Calculated properties

Q: What does RPBE give for the (211) surface of Co [Im-3m]?
A: The γ_surf is 1.87 J/m².
Experimentally, Co (Fm-3m) has a mean surface energy of 2.282 J/m² (high temperature, near melting point).

Q: What does r2SCAN meta-GGA give for alpha-copper(II) arsenate(010) surface [P21/c]?
A: The γ_surf is 0.55 J/m².

Task: estimate the r2SCAN meta-GGA result for monoclinic BeCd11Hg12O24(33-2) surface [C2/m].
Answer: γ_surf 0.38 J/m²

Task: estimate the r2SCAN meta-GGA result for the (100) surface of Cu2CdGeSe2S2 [C2].
Answer: γ_surf 0.34 J/m²

Task: estimate the r2SCAN+rVV10 result for triclinic VIn7Se20(110) surface [P1].
Answer: γ_surf 0.20 J/m²

Task: estimate the r2SCAN meta-GGA result for hexagonal Au3Co2Hf3(30-31) surface [P-62m].
Answer: γ_surf 1.96 J/m²

Task: estimate the r2SCAN meta-GGA result for the (112) surface of Sr3Si4 [Immm].
Answer: γ_surf 0.52 J/m²

Task: estimate the GGA-PBEsol result for the (211) surface of Hg2Sb2O7 [Fd-3m].
Answer: γ_surf 1.28 J/m²

Q: What does r2SCAN meta-GGA give for the (101) surface of chalcopyrite ZnGeAs2 [I-42d]?
A: The γ_surf is 0.75 J/m².

Task: estimate the r2SCAN+rVV10 result for tetragonal CdTl2GeTe4(321) surface [I-42m].
Answer: γ_surf 0.38 J/m²

Q: What does r2SCAN meta-GGA give for rhombohedral Mo2W3Nb2(10-10) surface [R-3m]?
A: The γ_surf is 3.33 J/m².

Q: What does r2SCAN meta-GGA give for the (013) surface of V2Cu [Immm]?
A: The γ_surf is 2.21 J/m².